{"compound": "LiReO3", "space_group": "R3c", "system": "neutral Li-on-Re antisite, 40-atom cell", "method": "r2SCAN", "electronic DOS in a window of about ±0.4 eV centered on the Fermi energy [states/eV per atom]": 0.336}
{"compound": "NbSe₄", "space_group": "C2/c, no. 15", "system": "Ta at the Nb position (TaNb), 1 in 6", "method": "HSE06", "remark": "doubtful: the cells may differ in a second way, such as a distortion that only some of them made, so their differences needn't come from the stated change", "electronic DOS in a window of about ±0.4 eV centered on the Fermi energy [states/eV per atom]": 0.131}